At the rigid-ion Morse (force field) level, Sr2ZrTiO6 (Amm2) (started as Amm2) (remark: doubtful; without LO-TO splitting) shows an ω_max(Γ) of 963 cm-1.